DFT results

Calculations on a bare monoclinic-phase HfO2 (001) substrate with PBEsol ΔSCF on r2SCAN+rVV10 geometries (remark: its lab check passed, but had no case like this; the surface is metastable, as it has a lower form; its calibration, in a metal, may not carry over) yield a Hf 4f7/2 core-level binding energy of an interior atom about 5 Å below the surface (relative to vacuum, calibrated against one experimental peak) of 21.76 eV.